Calculated properties

r2SCAN gives Ag2UW2O10 [Pnma, No. 62] a calculated electronic band gap of 1.4 eV.